First-principles data

[r2SCAN+rVV10] Te₅Br₂ (space group No. 15): NN Te–Te separation = 2.82 angstrom, shortest Te–Br bond length = 2.96 angstrom
[r2SCAN+rVV10] CdBrCl (space group No. 156): principal component of the electric field gradient at the cadmium site = 1.36 ×10²¹ V/m², electric field gradient asymmetry η at the cadmium nucleus = 0.00, principal component of the electric field gradient at the bromine site = -1.34 ×10²¹ V/m², electric field gradient asymmetry η at the bromine nucleus = 0.00, magnitude of the Br quadrupole coupling constant = 9.98 MHz, highest Br NQR frequency = 4.99 MHz